Simulation summary

vacuum-separated HfO2 (100) slab containing 6 cation planes and constructed from the non-centrosymmetric orthorhombic structure (space group Pca2_1), polar axis c, with 1 × (3 O replaced by 2 N) on each face per 25 Å² cell by r2SCAN+rVV10 (remark: not checked against measurements; the k-mesh can miss a band edge) -> ionisation energy (mean of both faces) 6.29 eV, electron affinity (mean of both faces) 2.99 eV, calculated band gap (counting any surface states) 3.3 eV
unsupported (001) nanosheet comprising 12 cationic layers of t-Hf0.5Zr0.5O2 (P42/nmc), indexed on a 3.6 × 3.6 × 5.2 Å cell, Hf and Zr in alternate planes, bare by one-shot HSE06 on r2SCAN+rVV10 orbitals and geometries (remark: not checked against measurements; the k-mesh can miss a band edge) -> ionisation energy (mean of both faces) 8.39 eV, electron affinity (mean of both faces) 3.09 eV, calculated band gap (counting any surface states) 5.3 eV
a free-standing (100) film of 6 cation layers cut from antipolar orthorhombic (Pbca) ZrO2, indexed on a 10.1 × 5.3 × 5.1 Å cell, with 1 × (3 O replaced by 2 N) on each face per 27 Å² cell by one-shot HSE06 on r2SCAN+rVV10 orbitals and geometries (remark: this method missed its lab check; the k-mesh can miss a band edge) -> ionisation energy (from the bulk band edge, mean of both faces) 6.88 eV